Calculated properties

When the reaction O-H* + MoCl5 → O-MoCl4* + HCl at a full inhibitor layer of bis(dimethylamino)dimethylsilane (bound by SiMe2(NMe2)2 + H* → SiC4H12N* + C2H7N; 0.7 per nm²) on SiOCH, modeled as methylated amorphous SiO$_2$ with 2.8 Si-CH$_3$ and 1.4 OH per nm² (1.45 nm² surface unit cell) is calculated with HSE06-D3(BJ)//r²SCAN+rVV10 (remark: not checked against measurements; its electronic state is in doubt; one patch of a glass that a learned potential made; the slab may have a lower form), the energy of the transition state with respect to the separated reactants is 1.66 eV and the transition-state destabilization by the inhibitor (positive if raised), inhibited minus uninhibited surface at their respective best sites is 1.89 eV.
When the reaction Ru(tmm)(CO)3 → Ru(tmm)(CO)2* + CO (Ru(tmm)(CO)3 = tricarbonyl(trimethylenemethane)ruthenium) at a full inhibitor layer of trichloro(propyl)silane (bound by Si(nPr)Cl3 + H* → SiC3H7Cl2* + HCl; 2.6 per nm²), less one molecule per cell, on amorphous Si$_3$N$_4$ with surface densities of 4.3 NH$_2$ and 4.3 NH per nm² (1.16 nm² surface unit cell) is calculated with ωB97M-V//r²SCAN+rVV10 (remark: not checked against measurements; an unconfirmed saddle; its edge-sharing tetrahedra may be unusually reactive; one patch of a glass that a learned potential made; the slab has a lower form), the energy of the transition state with respect to the separated reactants is 1.26 eV, the ΔE‡ (from the adsorbed state) is 1.84 eV and the transition-state destabilization by the inhibitor (positive if raised), inhibited minus uninhibited surface at their respective best sites is 0.41 eV.